First-principles data

r2SCAN+rVV10 run on C24H24F6PS16 (P-1) finished: E_f = -0.24 eV per atom